DFT results

formula & space group & case & theory & remark & principal ⁷⁵As hyperfine value (smallest in size) [MHz] & principal ⁷⁵As hyperfine value (middle in size) [MHz] & principal ⁷⁵As hyperfine value (largest in size) [MHz] \\
\hline
zinc-blende GaAs & F-43m & Ga on As's site next to N on As's site, charge 0, spin 1, about Cs symmetry, nucleus: As with 4 Ga at 2.45 to 2.52 Å, 3.91 Å from the atom with the most spin, mean of 2 alike & HSE06 hybrid DFT & the ground state is unsure; the isotropic part lacks core polarization; in a test radical the isotropic part was over 25% off the all-electron value & 7.84 & 8.95 & 39.9 \\